DFT results

| crystal | space group | case | theory | remark | ¹⁷⁷Hf isotropic hyperfine parameter a_iso [MHz] | ¹⁷⁷Hf anisotropic hyperfine parameter b (A∥ = a + 2b) [MHz] |
|---|---|---|---|---|---|---|
| hafnon (hafnium orthosilicate) | - | pair made of Ti at the Hf position and a Si vacancy, charge -3, spin 1/2, about Cs symmetry, nucleus: Hf with 8 O at 1.92 to 2.36 Å, 4.5 Å from the atom with the most spin | PBEsol on HSE06 geometries | the isotropic part lacks core polarization | 12.9 | 1.67 |
| polar orthorhombic hafnium dioxide | Pca21 | pair made of C at the O position and Y at the Hf position, charge 0, spin 1/2, on the O site with 4 Hf at a mean 2.18 Å, about C1 symmetry, nucleus: Hf with 6 O at 2.03 to 2.23 Å and 1 C at 2.21 Å, 2.21 Å from the atom with the most spin | PBEsol on HSE06 geometries | the electron may be partly the host's own; the isotropic part lacks core polarization | -8.56 | 0.60 |
| HfZrO4 | Pc | La on Hf's site next to Ti on Hf's site, polar orthorhombic phase, Hf and Zr in alternate (001) planes, charge 0, spin 1/2, about C1 symmetry, nucleus: Hf with 7 O at 2.09 to 2.19 Å, 2.13 Å from the atom with the most spin | DFT-HSE06 | hardly checked against measurements for such a metal; a lower, rearranged state exists; the isotropic part lacks core polarization | -17.3 | -0.53 |
| hexagonal lanthanum(III) oxide | P-3m1 | pair made of Hf at the La position and a La vacancy, charge -3, spin 1/2, about C1 symmetry, nucleus: Hf with 5 O at 1.99 to 2.13 Å, part of the defect, 4.05 Å from the atom with the most spin | DD-PBE0 on HSE06 geometries | not fully relaxed; probably depends on the cell's size; the isotropic part lacks core polarization | 22.6 | 0.18 |